Computed values

We ran rVV10 on Sc_Mo in ordered W₀.₅Mo₀.₅S₀.₅Te₁.₅ in P3m1, #156 (sublattice concentration 1/4) and found that its unit-cell edge length a is 3.497 Å, its cell length c is 13.95 Å, its ⟨d_NN⟩ (dopant site, 6-fold coordination) is 2.853 Å and its volumetric strain based on volume per atom is 1.238 %.
We ran DFT (PBEsol) on AlCu(110) surface in P4/mmm, #123 (slab thickness = 4.0 Å) and found that its surface energy per unit area is 1.4 J/m2.